compound; space group; system; functional; remark; shortest N–F separation, defect charge +3 [Å]; shortest N–Al separation, defect charge -3 [Å]
alpha-AlF₃; No. 167; Nᵢ center; HSE06; the guest may have taken a host atom's site; 1.37; 1.78